The recoil ejection of HfF from the surface of rearranged form of amorphous HfO2 with F, then modified (O replaced by 2 F: 3.3 per nm²) (T = 0 K, supercell area 1.19 nm², outward normal recoil of the whole HfF species, with its Hf atom 1.82 Å deeper than the topmost atom and 6 Hf–F bonds to the surface) was studied in r2SCAN meta-GGA (remark: a learned potential made the glass), where its mean length of its Hf-F bonds to the surface (before the kick) equals 2.11 Å, its Hf-F bond length within the group (before the kick) equals 1.86 Å, its total Bader charge of the group (before the kick) equals 2.17 e, its Bader charge of the kicked Hf (before the kick) equals 2.81 e and its mean Bader charge of the F bonded to it (before the kick) equals -0.74 e.